Computed values

Crystal; Symmetry; System; Theory; Remark; Result
rhombohedral BaMgAuZn(11-20) slab; R3m; 9.4 Å film; PBEsol; -; workfunction 3.21 eV
W2Mo3Se10; Cm; sheet, 1 layer; HSE06+D3(BJ); doubtful: it includes the strain energy of another functional's geometry; enthalpy of formation -0.53 eV/atom
tetragonal Sc₃TiIr₄(1 1 0) slab; P4/mmm; 8.7 Å film; r2SCAN; -; "avg. NN distance rNN 2.666 Å; extent of the slab's atomic coordinates along the surface normal 6.948 Å; shortest nearest-neighbor distance 2.505 Å"
Ba3Sn2; P43212; (100) surface, 6.5 Å film; r2SCAN; -; workfunction 2.31 eV
rhombohedral ScZr₃Ru₄(10-10) slab; R-3m; 5.3 Å film; vdW-DF-C09; -; electronic density of states near the Fermi level (within about 0.2 eV) 0.857 states/eV per atom
monoclinic Ta₂NbCoWMo₄; Cm; -; PBEsol; -; "W–neighbour distance averaged over the 14 closest atoms 2.901 Å; Co–neighbour distance averaged over the 14 closest atoms 2.879 Å"
tetragonal Zr₆PtPd(1 0 0) slab; I4/mmm; 4.7 Å film; HSE06; -; calculated VBM–CBM gap 0.00 eV
Y2ZnIn; -; (110) film, about 10 Å thick, with Al for the outermost In; LDA; -; workfunction 3.12 eV